DFT results

tetragonal Sr2HfZrO6 in I4/m was studied in MACE-MPA-0 (machine-learned potential), where its lowest ω_opt(Γ) (< 0 if imaginary) equals -84.95 cm⁻¹.

Within MACE-MPA-0 (machine-learned potential), cubic NaMo2O4 in Fd-3m (remark: not the ground state) is found to have a lowest ω_opt(Γ) (< 0 if imaginary) of -348.9 cm⁻¹.

Within SevenNet-l3i5 (machine-learned potential), AuAlSb4O12 in P2/m is found to have a lowest ω_opt(Γ) (< 0 if imaginary) of 25.41 cm⁻¹.

hexagonal GaBNSb in P-6m2 was studied in vdW-DF-cx, where its lowest ω_opt(Γ) (< 0 if imaginary) equals -239.1 cm⁻¹.

Within PBEsol, a two-dimensional structure of ordered Mg0.5Cd0.5Cl2 is found to have a lowest ω_opt(Γ) (< 0 if imaginary) of 73.61 cm⁻¹.

tetragonal HfSnO4 in P-4m2 was studied in PBE, where its lowest ω_opt(Γ) (< 0 if imaginary) equals 40.97 cm⁻¹.

Within EAM (force field), monoclinic Fe2Co2PdNi in Cm is found to have a lowest ω_opt(Γ) (< 0 if imaginary) of 126.2 cm⁻¹.

Within PBEsol, hexagonal-diamond Ge in P63/mmc (-1.5% uniaxial strain along [11-20]) is found to have a lowest ω_opt(Γ) (< 0 if imaginary) of 44.06 cm⁻¹.

Cu2HgBr4 in I-42m was studied in PBEsol, where its lowest ω_opt(Γ) (< 0 if imaginary) equals 34.88 cm⁻¹.

Within PBE, trigonal ordered Ga0.75Al0.25N in P3m1 is found to have a lowest ω_opt(Γ) (< 0 if imaginary) of 108.5 cm⁻¹, a direction-averaged optical dielectric constant of 5.536, an isotropically averaged refractive index n(λ → ∞) of 2.353 and an optical birefringence (extraordinary minus ordinary) of 0.035.

trigonal Te in P3121 (+3% uniaxial strain along [1-100], other dimensions held) was studied in PBE+D3(BJ), where its lowest ω_opt(Γ) (< 0 if imaginary) equals 79.35 cm⁻¹.

3R-MoS2 (P = 0.5 GPa) was studied in PBE+D3(BJ), where its lowest ω_opt(Γ) (< 0 if imaginary) equals 287.6 cm⁻¹.

Within SevenNet-0 (machine-learned potential), tetragonal CaLaAlO4 in I4mm is found to have a lowest ω_opt(Γ) (< 0 if imaginary) of 117.9 cm⁻¹.

Within PBEsol, orthorhombic ordered Hf0.5Ti0.5O2 in Pmc21 (under biaxial strain of -0.75% in the (100) plane) is found to have a lowest ω_opt(Γ) (< 0 if imaginary) of 33.31 cm⁻¹, a direction-averaged optical dielectric constant of 3.713 and an isotropically averaged refractive index n(λ → ∞) of 1.927. As measured, Hf0.5Ti0.5O2 (orthorhombic, Pbcn) has a refractive index of 2.08 (film, at 550 nm, as deposited, XPS Hf:Ti 0.48:0.52).

InGaPAs in R3m (-0.5% biaxial strain in the (0001) plane) was studied in PET-OMat-S (machine-learned potential), where its lowest ω_opt(Γ) (< 0 if imaginary) equals 52.75 cm⁻¹.

Within MACE-MPA-0 (machine-learned potential), orthorhombic TaReB in Fmmm is found to have a lowest ω_opt(Γ) (< 0 if imaginary) of -108.3 cm⁻¹.